[LDA] AgGaO2 [R3m] (remark: doubtful): average DOS within approximately ±0.2 eV of the Fermi level = 0.186 states/eV per atom
[LDA] PdPtSi2 [Pmn2_1, No. 31], ε_biax = -1% in the (010) plane: average DOS within approximately ±0.2 eV of the Fermi level = 0.249 states/eV per atom, strain-induced change in total energy = 2.590 meV/atom, average in-plane stress (tensile positive) = -2.890 GPa
[GGA-PBE] N2TiW [P4/mmm, No. 123], at the lattice parameters of TiNbN2: average DOS within approximately ±0.2 eV of the Fermi level = 0.539 states/eV per atom
[optB86b-vdW] Cu2AuSn [Fm-3m], on the lattice of Cu2NiSn: average DOS within approximately ±0.2 eV of the Fermi level = 0.209 states/eV per atom, Fermi velocity averaged over the Fermi surface = 12.51 10⁵ m/s
[GGA-PBEsol] ZrNbC2 [R-3m]: average DOS within approximately ±0.2 eV of the Fermi level = 0.316 states/eV per atom, Fermi velocity averaged over the Fermi surface = 6.302 10⁵ m/s
[GGA-PBEsol] Mn3Fe3GaGe [P4mm], +1.5% biaxial strain in the (001) plane: average DOS within approximately ±0.2 eV of the Fermi level = 0.761 states/eV per atom, spin polarization P close to the Fermi level = 26.69 %, maximum site-projected spin moment = 2.121 μ_B
[optB88-vdW] AlCu [P4/nmm, No. 129]: average DOS within approximately ±0.2 eV of the Fermi level = 0.362 states/eV per atom, Fermi velocity averaged over the Fermi surface = 9.331 10⁵ m/s
[GGA-PBEsol] Br2P2RuW [P-6m2, No. 187]: average DOS within approximately ±0.2 eV of the Fermi level = 1.199 states/eV per atom
[r²SCAN] 1T-TiSe2 [P-3m1], +0.5% biaxial strain in the (0001) plane: average DOS within approximately ±0.2 eV of the Fermi level = 0.233 states/eV per atom, Fermi velocity averaged over the Fermi surface = 3.821 10⁵ m/s
[r²SCAN] HfLiZr2 [Pmm2, No. 25], under 6 GPa: average DOS within approximately ±0.2 eV of the Fermi level = 1.014 states/eV per atom, Fermi velocity averaged over the Fermi surface = 2.718 10⁵ m/s
[GGA-PBEsol] ZrN (zirconium nitride) [Fm-3m, No. 225], at the lattice parameters of InN: average DOS within approximately ±0.2 eV of the Fermi level = 0.350 states/eV per atom, Fermi velocity averaged over the Fermi surface = 9.850 10⁵ m/s
[GGA-PBEsol] La2O6ScTi [P4/mmm, No. 123], at the lattice parameters of La2ScAlO6: average DOS within approximately ±0.2 eV of the Fermi level = 0.434 states/eV per atom
[GGA-PBE] Au2GaLi4Pb [R3m, No. 160], biaxially strained by -3% in the (10-10) plane, cell otherwise fixed: average DOS within approximately ±0.2 eV of the Fermi level = 0.274 states/eV per atom, strain-induced change in total energy = 13.69 meV/atom, average in-plane stress (tensile positive) = -4.390 GPa
[LDA] Co3NiCu3Zn [P-6m2], at 8 GPa: average DOS within approximately ±0.2 eV of the Fermi level = 0.758 states/eV per atom, spin polarization P close to the Fermi level = -52.57 %, maximum site-projected spin moment = 1.476 μ_B
[GGA-PBE] ZrTiP2Br2, sheet (remark: doubtful): average DOS within approximately ±0.2 eV of the Fermi level = 0.337 states/eV per atom
[GGA-PBE] Ni2AuSn [Cmcm], +2.4% uniaxial strain along [100]: average DOS within approximately ±0.2 eV of the Fermi level = 0.548 states/eV per atom